DFT results

Within LAK on r²SCAN geometries, a Zn atom (bonded to 4 O at 1.91 to 2.05 Å) in non-crystalline InGaZnO4 formed by cooling at 3 kelvin per picosecond (defect-free, quenched sample 2) (remark: such values missed their lab check; a learned potential made the glass) is found to have a C_Q(⁶⁷Zn) of -18.0 MHz.